Compound	Case	Method	Remark	Thermodynamic charge transition level ε(+2/+1) referenced to the In0.5Ga0.5As valence band maximum [eV]	Thermodynamic transition level (+2/+1), energy below the conduction band edge of In0.5Ga0.5As [eV]	Fermi level above the amorphous Al2O3 VBM at which charge states +2 and +1 have equal formation energy [eV]	EC − Et (+2/+1, a-Al2O3) [eV]
As on Al's site near the interface of Al2O3 on cation-terminated In0.5Ga0.5As(001)	3.2 Å into the amorphous Al2O3 from interface 1, the upper cation-terminated (001) face of In0.5Ga0.5As against Al2O3, at a site bonded to 4 O	HSE06	one site in one model; one charge is only metastable; this method missed its lab check	1.01	-0.49	3.23	2.21